Task: estimate the transition-state theory on rev-vdW-DF2//r2SCAN+rVV10 result for the reaction Hf(NMe2)4 → HfC8H24N4(H)* (in which the surface's O-H bond parts, with what it took from the surface in brackets; Hf(NMe2)4 = tetrakis(dimethylamido)hafnium) at a full inhibitor layer of 3-hexyne (bound by hexyne + H* → C6H11*; 2.5 per nm²) on a-HfO$_{2}$ with a surface OH coverage of 6.7 per nm² (1.19 nm² slab cell, gas phase at 10 Pa) (remark: not checked against measurements; one patch of a glass that a learned potential made; with estimated vibrations).
Answer: lg(k/s⁻¹) for the reaction starting from the adsorbed state, 250 °C -0.2

Task: estimate the transition-state theory on rev-vdW-DF2//r2SCAN+rVV10 result for the reaction HfCp(NMe2)3 → Hf(C5H5)(NMe2)2* + NMe2* (HfCp(NMe2)3 = (cyclopentadienyl)tris(dimethylamido)hafnium) at a full inhibitor layer of butanal (bound by butanal → C4H7O* + ½ H2; 3.8 per nm²) on bare Ru(0001) (1.57 nm² cell, gas at 10 Pa) (remark: not checked against measurements; an unconfirmed saddle; with estimated vibrations).
Answer: lg(k/s⁻¹) for the reaction starting from the adsorbed state, 250 °C -13.5

Task: estimate the transition-state theory on HSE06-D3(BJ)//r2SCAN+rVV10 result for the reaction O-[C4H12NSi]* + MoOCl4 → O-MoCl4(O[C4H12NSi])* at a full inhibitor layer of bis(dimethylamino)dimethylsilane (bound by SiMe2(NMe2)2 + H* → SiC4H12N* + C2H7N; 2.1 per nm²), less one molecule per cell, on a-SiO$_{2}$ with a surface OH coverage of 4.1 per nm² (1.45 nm² slab cell, gas phase at 10 Pa) (remark: not checked against measurements; its electronic state is in doubt; one patch of a glass that a learned potential made; the adsorbed precursor is ionized, so this holds only at about one per cell; the reference layer relaxed to a lower form; the slab has a lower form; with estimated vibrations).
Answer: lg(k/s⁻¹) for the reaction starting from the adsorbed state, 400 °C -6.7

Task: estimate the transition-state theory on HSE06-D3(BJ)//r2SCAN+rVV10 result for the reaction Mo(CO)6 → MoC6O6(NH2)* (in which the surface's Si-N bond parts, with what it took from the surface in brackets) at a full inhibitor layer of methanesulfonic acid (bound by MeSO3H + NH2* → CH3SO3* + NH3; 3.4 per nm²), less one molecule per cell, on amorphous Si3N4 with 4.3 NH2 and 4.3 NH per nm² (1.16 nm² cell, gas at 10 Pa) (remark: not checked against measurements; its edge-sharing tetrahedra may be unusually reactive; one patch of a glass that a learned potential made; the slab has a lower form; with estimated vibrations).
Answer: lg(k/s⁻¹) for the reaction starting from the adsorbed state, 250 °C -7.5

Task: estimate the transition-state theory on optB88-vdW//r2SCAN+rVV10 result for the reaction Mo(cht)(CO)3 → Mo(cht)(CO)3* (between the inhibitors; Mo(cht)(CO)3 = tricarbonyl(cycloheptatriene)molybdenum) at a full inhibitor layer of bis(dimethylamino)dimethylsilane (bound by SiMe2(NMe2)2 → SiC4H12N* + C2H6N*; 1.3 per nm²) on bare W(110) (1.48 nm² cell, gas at 10 Pa) (remark: not checked against measurements; from a constrained structure, not a true saddle; the inhibitors move aside, over an unknown barrier; the top may be a constrained point on the way into the layer; with estimated vibrations).
Answer: lg(k/s⁻¹) for the reaction starting from the adsorbed state, 250 °C -9.0

Task: estimate the transition-state theory on optB88-vdW//r2SCAN+rVV10 result for the reaction [C6H6N]* + GaMe3 → Me* + [C6H6N]GaMe2 (GaMe3 = trimethylgallium) at a full inhibitor layer of aniline (bound by aniline + OH* → C6H6N* + H2O; 4.5 per nm²) on amorphous Al2O3 with 7.2 OH per nm² (1.11 nm² cell, gas at 10 Pa) (remark: not checked against measurements; from a constrained structure, not a true saddle; one patch of a glass that a learned potential made; the slab has a lower form; with estimated vibrations).
Answer: lg(k/s⁻¹) for the reaction starting from the adsorbed state, 250 °C -14.5

Q: What does transition-state theory on optB88-vdW//r2SCAN+rVV10 give for the reaction butanal → C4H7O* + H* (by C-H scission, with the H going to the surface's N) on bare TiN(100) (1.16 nm² cell, gas at 10 Pa) (remark: r2SCAN+rVV10 missed its lab check on sticking probabilities; the path was followed in a higher electronic state; with estimated vibrations)?
A: The lg(k/s⁻¹) for the reaction starting from the adsorbed state, 250 °C is 3.2.